Relaxed structures from a DFT study of Si on Al's site at the As core of the 30° Shockley partial in AlAs (F-43m)

They can include metastable forms and reference structures, such as a clean host or a free molecule. Learned potentials proposed many of the starting structures, and made any amorphous part.

The defect in the dipole's cell (Al287As288Si, charge +1), relaxed in r2SCAN:
576
Lattice="21.4726 -19.6914 0.9582 20.3661 19.6914 -0.876 0 0 16.0645" pbc="T T T"
As 12.514 9.419 -0.376
Al 14.852 10.231 -0.253
Al 28.766 10.212 -0.319
As 17.217 6.142 -0.205
As 24.184 6.129 -0.177
Al 26.497 6.937 -0.233
Al 19.544 6.952 -0.173
As 19.516 9.41 -0.187
As 26.461 9.397 -0.238
Al 21.836 10.222 -0.183
As 14.88 12.693 -0.228
Al 17.212 13.511 -0.154
Al 24.152 13.496 -0.183
Al 17.289 3.689 -0.137
Al 24.258 3.671 -0.12
As 21.84 12.683 -0.146
As 17.28 15.97 -0.064
As 24.194 15.958 -0.092
Al 15.251 0.421 0.041
Al 22.07 0.398 0.028
Al 19.611 16.807 -0.042
As 12.999 -0.457 0.134
Al 26.909 -2.863 0.223
Al 13.027 -2.907 0.301
As 29.343 -6.952 0.383
As 31.694 -3.598 0.37
Al 10.728 -6.339 0.486
Al 31.673 -6.081 0.474
As 10.743 -3.894 0.511
As 8.394 -7.032 0.579
Al 6.114 -2.882 0.678
Al 34.049 -2.819 0.826
As 6.152 -0.419 0.861
Al 3.904 0.451 0.962
As 41.282 -0.422 1.065
Al 38.979 0.412 1.129
As 34.214 -0.375 1.225
As 4.237 2.89 1.208
Al 6.594 3.689 1.271
As 6.654 6.147 1.375
Al 34.545 3.748 1.475
As 34.585 6.199 1.511
As 32.238 3.019 1.633
Al 8.999 6.938 1.555
Al 11.348 10.268 1.609
As 11.422 2.793 1.669
As 13.701 6.129 1.71
Al 29.954 6.997 1.656
As 29.938 9.447 1.674
As 9.602 -0.67 1.799
Al 13.757 3.669 1.786
Al 27.724 3.676 1.826
As 20.71 6.136 1.842
As 27.662 6.139 1.768
Al 23.029 6.949 1.831
Al 16.037 6.951 1.79
As 16.022 9.411 1.767
As 22.999 9.411 1.82
Al 18.351 10.227 1.819
Al 25.314 10.22 1.779
As 25.312 12.689 1.81
As 30.081 -0.431 1.918
As 18.459 2.863 1.892
As 25.42 2.856 1.892
Al 20.78 3.678 1.903
As 18.368 12.688 1.856
Al 20.689 13.509 1.871
Al 23.06 16.809 1.933
As 23.255 -0.423 2.038
Al 25.563 0.399 2.003
As 20.747 15.97 1.958
As 16.31 -0.414 2.104
Al 11.815 0.389 2.076
Al 18.617 0.412 2.055
As 18.761 -16.816 2.208
Al 21.073 -15.985 2.169
As 21.143 -13.525 2.247
As 21.078 -3.692 2.18
Al 16.455 -2.868 2.208
Al 23.398 -2.877 2.183
Al 16.527 -12.693 2.308
Al 23.464 -12.705 2.255
As 16.532 -10.236 2.332
As 23.491 -10.245 2.283
Al 18.847 -9.423 2.286
Al 25.819 -9.43 2.326
As 18.824 -6.965 2.268
As 25.812 -6.97 2.296
Al 14.195 -6.177 2.35
Al 21.142 -6.149 2.25
As 14.153 -3.715 2.304
As 28.099 -3.69 2.271
Al 30.423 -2.832 2.306
Al 32.214 0.666 2.3
Al 28.141 -6.147 2.367
Si 9.57 -3.019 2.384
As 30.497 -10.277 2.469
Al 11.896 -9.473 2.463
As 11.892 -7.017 2.494
As 32.842 -6.946 2.513
Al 7.265 -6.235 2.603
As 7.318 -3.743 2.64
Al 35.186 -6.157 2.728
As 35.244 -3.697 2.815
Al 7.47 0.408 2.771
Al 37.597 -2.884 2.91
As 2.841 -0.42 2.977
Al 0.546 0.423 3.034
As 37.821 -0.43 3.115
Al 35.518 0.373 3.215
As 7.824 2.815 3.262
As 35.666 2.857 3.444
Al 33.432 6.99 3.541
Al 10.19 3.593 3.614
As 10.182 6.073 3.592
As 12.514 9.416 3.641
Al 31.144 3.818 3.675
As 31.102 6.254 3.661
Al 12.512 6.942 3.695
Al 28.778 10.228 3.697
As 14.944 2.86 3.834
As 28.888 2.856 3.823
As 17.213 6.135 3.813
As 24.191 6.134 3.837
Al 19.541 6.95 3.844
Al 26.502 6.951 3.78
As 19.518 9.41 3.828
As 26.47 9.413 3.778
Al 14.849 10.235 3.763
Al 21.839 10.226 3.833
As 14.871 12.7 3.79
Al 24.168 13.507 3.838
As 21.948 2.857 3.919
Al 17.281 3.679 3.882
Al 24.257 3.675 3.893
As 21.853 12.69 3.866
Al 17.204 13.512 3.865
As 24.243 15.974 3.896
As 26.689 -0.423 4.045
Al 22.097 0.402 4.035
Al 28.994 0.378 3.963
As 17.263 15.972 3.96
Al 19.592 16.805 3.977
As 19.796 -0.419 4.055
Al 15.103 0.418 4.082
As 22.222 -16.808 4.172
Al 17.6 -15.995 4.231
Al 24.549 -15.977 4.181
As 17.607 -3.697 4.215
As 24.574 -3.697 4.213
Al 19.917 -2.874 4.181
Al 26.899 -2.87 4.247
As 12.76 -0.42 4.21
As 17.668 -13.529 4.301
As 24.626 -13.52 4.267
Al 19.982 -12.706 4.263
Al 26.959 -12.705 4.33
As 20.001 -10.244 4.292
As 26.997 -10.241 4.346
Al 22.322 -9.426 4.287
As 15.358 -6.977 4.344
As 22.306 -6.967 4.267
Al 17.668 -6.154 4.278
Al 24.632 -6.154 4.291
Al 12.981 -2.863 4.277
As 13.071 -10.255 4.443
Al 15.378 -9.434 4.352
As 29.347 -6.947 4.398
As 10.634 -3.64 4.434
As 31.709 -3.589 4.381
Al 29.332 -9.422 4.452
Al 10.682 -6.179 4.465
Al 31.678 -6.077 4.487
As 8.393 -7.001 4.61
Al 6.191 -2.881 4.735
Al 34.087 -2.85 4.829
As 6.426 -0.426 4.842
Al 4.077 0.422 4.95
Al 32.284 0.665 4.892
As 41.215 -0.422 5.096
Al 38.917 0.414 5.166
As 4.266 2.874 5.214
As 34.425 -0.442 5.26
Al 6.613 3.678 5.271
As 6.664 6.14 5.375
Al 34.568 3.753 5.478
As 34.593 6.203 5.532
Al 9.005 6.938 5.564
Al 11.348 10.27 5.624
As 11.4 2.796 5.711
As 32.281 2.998 5.654
As 13.697 6.125 5.73
Al 29.949 7.01 5.685
As 29.935 9.458 5.695
Al 13.746 3.663 5.814
Al 27.715 3.682 5.815
As 27.658 6.145 5.781
Al 16.034 6.949 5.806
Al 23.027 6.943 5.845
As 16.021 9.409 5.78
As 22.991 9.401 5.837
Al 18.351 10.226 5.834
Al 25.305 10.207 5.798
As 25.293 12.665 5.834
As 18.463 2.862 5.906
As 25.412 2.857 5.905
Al 20.782 3.676 5.918
As 20.709 6.132 5.857
As 18.371 12.687 5.866
Al 20.693 13.509 5.882
Al 23.077 16.811 5.93
As 30.278 -0.365 5.961
Al 18.629 0.41 6.039
Al 25.53 0.399 6.034
As 20.759 15.971 5.958
As 16.328 -0.42 6.059
As 23.231 -0.426 6.066
As 18.745 -16.815 6.226
Al 21.062 -15.983 6.188
As 21.074 -3.693 6.204
Al 16.431 -2.875 6.203
Al 23.393 -2.878 6.203
As 21.138 -13.523 6.265
Al 16.533 -12.688 6.325
Al 23.459 -12.697 6.273
As 23.492 -10.238 6.299
Al 18.846 -9.421 6.306
Al 25.821 -9.422 6.344
As 18.821 -6.963 6.292
As 25.821 -6.96 6.313
Al 14.186 -6.173 6.346
Al 21.139 -6.15 6.27
As 14.12 -3.713 6.277
As 28.124 -3.668 6.284
Al 30.454 -2.795 6.319
Al 11.662 0.406 6.288
As 16.533 -10.232 6.356
Al 11.89 -9.454 6.442
As 11.877 -6.994 6.434
Al 28.152 -6.132 6.382
As 30.499 -10.278 6.481
As 32.84 -6.944 6.53
Al 7.231 -6.228 6.644
Al 9.51 -2.98 6.625
As 7.229 -3.778 6.723
Al 35.182 -6.156 6.754
As 35.231 -3.695 6.857
Al 37.582 -2.877 6.937
As 2.87 -0.414 6.925
Al 0.568 0.423 7.003
Al 7.364 0.46 6.979
As 37.771 -0.418 7.175
As 9.539 -0.585 7.258
Al 35.468 0.435 7.305
As 7.781 2.872 7.306
As 35.665 2.895 7.474
Al 10.168 3.62 7.641
As 10.175 6.094 7.611
Al 33.423 7.006 7.553
Al 31.122 3.757 7.665
As 31.111 6.21 7.667
Al 12.51 6.95 7.712
As 12.515 9.423 7.656
Al 28.766 10.228 7.717
As 14.968 2.863 7.847
As 28.854 2.882 7.829
As 17.218 6.144 7.828
Al 26.497 6.939 7.799
As 19.515 9.41 7.845
As 26.464 9.399 7.796
Al 14.853 10.233 7.778
Al 21.834 10.221 7.849
As 14.881 12.695 7.803
Al 29.029 0.431 7.913
As 21.945 2.854 7.939
Al 17.29 3.691 7.895
Al 24.257 3.671 7.912
As 24.185 6.129 7.855
Al 19.544 6.952 7.859
As 21.835 12.681 7.885
Al 17.213 13.512 7.878
Al 24.146 13.496 7.855
As 24.173 15.957 7.929
As 26.727 -0.414 8.032
As 17.283 15.971 7.966
Al 19.615 16.807 7.987
As 19.758 -0.417 8.08
Al 15.244 0.424 8.074
Al 22.069 0.398 8.061
As 22.23 -16.81 8.178
Al 24.557 -15.979 8.186
As 17.578 -3.689 8.228
As 24.583 -3.691 8.227
Al 19.896 -2.872 8.195
As 12.997 -0.454 8.166
Al 17.607 -15.987 8.256
As 17.67 -13.523 8.321
As 24.63 -13.522 8.273
Al 19.984 -12.703 8.282
Al 26.965 -12.716 8.339
As 20.004 -10.242 8.309
Al 22.324 -9.424 8.305
As 22.311 -6.965 8.284
Al 17.649 -6.148 8.295
Al 24.636 -6.149 8.306
Al 13.014 -2.915 8.312
Al 26.909 -2.863 8.255
As 26.998 -10.25 8.36
Al 15.362 -9.424 8.369
As 15.333 -6.964 8.36
As 29.344 -6.952 8.415
As 31.695 -3.598 8.402
As 13.044 -10.223 8.454
Al 29.332 -9.427 8.466
Al 10.737 -6.306 8.492
Al 31.673 -6.081 8.506
As 10.776 -3.891 8.472
As 8.4 -7.018 8.623
Al 6.097 -2.894 8.746
Al 34.05 -2.819 8.859
As 6.149 -0.424 8.892
Al 3.909 0.451 8.994
As 41.283 -0.422 9.099
Al 38.981 0.411 9.163
As 4.236 2.891 9.24
As 34.214 -0.375 9.258
Al 6.592 3.697 9.307
As 6.654 6.154 9.407
Al 34.544 3.752 9.508
As 34.582 6.206 9.544
Al 9.001 6.941 9.588
Al 11.349 10.27 9.642
As 11.442 2.824 9.7
As 32.238 3.02 9.665
As 13.708 6.143 9.742
Al 29.953 7.002 9.687
As 29.937 9.451 9.705
As 9.6 -0.61 9.791
Al 13.766 3.687 9.818
As 27.662 6.14 9.8
Al 16.041 6.958 9.823
As 16.024 9.416 9.799
Al 25.305 10.212 9.812
As 25.297 12.671 9.843
As 30.081 -0.431 9.95
As 18.457 2.862 9.925
As 25.419 2.856 9.925
Al 20.778 3.676 9.935
Al 27.724 3.677 9.858
As 20.707 6.132 9.875
Al 23.025 6.944 9.863
As 22.992 9.402 9.853
Al 18.352 10.23 9.852
As 18.367 12.69 9.888
Al 20.688 13.509 9.903
Al 25.562 0.399 10.035
As 20.744 15.969 9.99
Al 23.058 16.806 9.966
As 16.304 -0.413 10.136
As 23.254 -0.423 10.07
Al 11.788 0.413 10.091
Al 18.61 0.411 10.088
As 18.761 -16.817 10.24
Al 21.074 -15.985 10.202
As 21.072 -3.691 10.212
Al 16.435 -2.869 10.242
Al 23.394 -2.877 10.215
As 21.144 -13.525 10.279
Al 16.525 -12.689 10.34
Al 23.465 -12.705 10.288
As 23.492 -10.245 10.315
Al 18.843 -9.42 10.318
As 18.818 -6.962 10.3
As 25.813 -6.97 10.328
Al 21.137 -6.148 10.282
As 14.133 -3.704 10.34
As 28.099 -3.69 10.303
Al 30.424 -2.832 10.338
Al 32.214 0.667 10.332
As 16.528 -10.231 10.365
Al 25.819 -9.43 10.357
Al 14.179 -6.165 10.382
Al 28.142 -6.147 10.399
Al 9.562 -3.012 10.417
As 30.498 -10.274 10.501
Al 11.89 -9.45 10.495
As 11.875 -6.996 10.525
As 32.843 -6.944 10.546
Al 7.234 -6.211 10.64
As 7.257 -3.758 10.693
Al 35.188 -6.156 10.76
As 35.247 -3.696 10.847
Al 7.503 0.423 10.775
Al 37.601 -2.884 10.942
As 2.847 -0.422 11.011
As 37.822 -0.43 11.148
Al 0.552 0.422 11.068
Al 35.518 0.374 11.247
As 7.819 2.83 11.298
As 35.666 2.858 11.475
Al 10.186 3.598 11.639
As 10.183 6.078 11.626
Al 33.429 7.001 11.574
Al 31.144 3.82 11.706
As 31.102 6.256 11.692
Al 12.513 6.945 11.727
As 12.515 9.419 11.674
Al 28.775 10.236 11.727
As 17.212 6.134 11.845
Al 26.501 6.95 11.812
As 26.469 9.41 11.809
Al 14.85 10.237 11.796
As 14.872 12.701 11.823
As 14.943 2.859 11.866
As 28.888 2.857 11.855
Al 17.278 3.677 11.915
Al 24.256 3.673 11.925
As 24.19 6.132 11.869
Al 19.539 6.948 11.876
As 19.515 9.408 11.861
Al 21.836 10.224 11.865
As 21.847 12.686 11.9
Al 17.205 13.512 11.899
Al 24.16 13.506 11.865
As 24.22 15.973 11.943
Al 28.994 0.378 11.995
As 21.947 2.856 11.952
As 17.266 15.972 11.995
Al 19.596 16.805 12.013
As 19.793 -0.42 12.087
As 26.689 -0.423 12.077
Al 15.086 0.414 12.111
Al 22.095 0.401 12.067
As 22.223 -16.809 12.204
Al 24.55 -15.978 12.213
As 17.596 -3.695 12.249
As 24.574 -3.698 12.244
Al 19.909 -2.875 12.214
As 12.745 -0.427 12.229
Al 17.601 -15.994 12.262
As 17.668 -13.528 12.332
As 24.627 -13.52 12.299
Al 19.982 -12.706 12.295
As 20 -10.244 12.322
Al 22.321 -9.426 12.319
As 22.305 -6.967 12.298
Al 17.661 -6.152 12.311
Al 24.632 -6.155 12.322
Al 12.957 -2.878 12.334
Al 26.898 -2.87 12.278
Al 26.959 -12.702 12.363
As 26.997 -10.24 12.379
Al 15.373 -9.428 12.385
As 15.349 -6.971 12.376
As 29.348 -6.946 12.431
As 31.71 -3.588 12.413
As 13.063 -10.242 12.477
Al 29.333 -9.421 12.485
Al 10.682 -6.151 12.518
Al 31.678 -6.076 12.52
As 10.644 -3.658 12.535
As 8.392 -6.999 12.633
Al 6.169 -2.895 12.739
Al 34.089 -2.85 12.861
As 6.447 -0.433 12.857
Al 32.284 0.665 12.923
Al 4.098 0.418 12.98
As 41.218 -0.423 13.129
Al 38.919 0.414 13.199
As 4.267 2.873 13.246
As 34.425 -0.442 13.292
Al 6.61 3.684 13.3
As 6.663 6.144 13.41
Al 34.568 3.753 13.508
As 34.593 6.204 13.56
Al 9.004 6.939 13.597
As 11.392 2.785 13.743
As 32.281 2.998 13.686
Al 29.949 7.009 13.716
As 29.935 9.457 13.723
Al 11.348 10.27 13.657
Al 13.741 3.657 13.843
Al 27.715 3.681 13.848
As 13.694 6.12 13.762
As 27.658 6.144 13.813
Al 16.032 6.946 13.838
As 16.02 9.407 13.813
Al 25.303 10.204 13.827
As 18.461 2.86 13.938
As 25.412 2.857 13.938
As 20.708 6.131 13.89
Al 23.026 6.941 13.877
As 22.99 9.399 13.869
Al 18.35 10.225 13.866
As 18.371 12.686 13.9
As 25.29 12.662 13.862
Al 20.692 13.509 13.916
As 30.278 -0.364 13.993
Al 20.781 3.675 13.95
As 20.759 15.97 14
Al 23.076 16.81 13.971
As 16.324 -0.422 14.088
As 23.231 -0.426 14.098
Al 18.625 0.408 14.07
Al 25.53 0.399 14.066
Al 21.063 -15.983 14.22
As 21.075 -3.694 14.233
Al 16.431 -2.876 14.248
Al 23.394 -2.879 14.234
As 18.746 -16.815 14.258
As 21.139 -13.523 14.296
Al 23.46 -12.697 14.305
As 23.492 -10.238 14.33
Al 18.847 -9.421 14.336
As 18.821 -6.963 14.321
As 25.821 -6.96 14.345
Al 21.139 -6.15 14.301
As 14.12 -3.715 14.329
As 28.124 -3.668 14.315
Al 11.664 0.392 14.312
Al 16.533 -12.688 14.355
As 16.533 -10.232 14.384
Al 25.821 -9.422 14.376
Al 14.186 -6.173 14.386
Al 28.152 -6.132 14.414
Al 30.454 -2.795 14.35
As 30.499 -10.277 14.515
Al 11.888 -9.449 14.486
As 11.873 -6.987 14.485
As 32.84 -6.944 14.563
Al 7.226 -6.233 14.659
As 7.225 -3.783 14.738
Al 9.512 -3.007 14.655
Al 35.182 -6.156 14.787
As 35.231 -3.695 14.889
Al 37.582 -2.877 14.97
As 2.878 -0.415 14.955
Al 0.573 0.422 15.035
Al 7.367 0.449 15.002
As 37.771 -0.419 15.207
As 9.539 -0.617 15.317
Al 35.468 0.434 15.336
As 7.778 2.863 15.332
As 35.665 2.894 15.504
As 10.174 6.088 15.644
Al 33.426 6.998 15.584
Al 10.16 3.613 15.668
Al 31.122 3.755 15.697
As 31.111 6.209 15.698
Al 12.508 6.945 15.744
Al 29.029 0.431 15.945
As 14.964 2.858 15.878
As 28.854 2.882 15.861
As 21.945 2.854 15.971
As 19.759 -0.417 16.111
As 26.727 -0.414 16.064
As 22.23 -16.81 16.211
Al 24.558 -15.981 16.216
Al 19.905 -2.871 16.228
Al 17.607 -15.988 16.287
As 24.629 -13.523 16.306
Al 19.984 -12.703 16.313
As 20.005 -10.243 16.34
Al 22.325 -9.424 16.337
As 22.312 -6.965 16.314
Al 17.657 -6.151 16.328
Al 24.637 -6.149 16.338
As 17.591 -3.692 16.261
As 24.584 -3.691 16.258
As 17.671 -13.524 16.351
Al 26.964 -12.716 16.373
As 26.997 -10.25 16.393
Al 15.367 -9.43 16.401
As 15.342 -6.97 16.392
As 13.05 -10.233 16.487
Al 29.331 -9.427 16.499
